First-principles data

## Cu2C2N3H2Br2 (C2/c)
r2SCAN meta-GGA results
Vzz(Br): 19.4 ×10²¹ V/m²
asymmetry parameter η of the Br EFG tensor: 0.50
magnitude of e²qQ/h at the Br site: 145 MHz
highest ν_NQR(Br): 75.3 MHz

## Ag5Zn (P4/mmm)
r2SCAN meta-GGA results
plasma energy ħω_p: 8.48 eV
Fermi velocity vF (rms): 13.3 ×10⁵ m/s
ρ·λ: 9.46 ×10⁻¹⁶ Ω m²
lowest free-carrier plasma energy: 8.32 eV
max. plasma freq.: 8.80 eV
best-axis ρλ: 9.37 ×10⁻¹⁶ Ω m²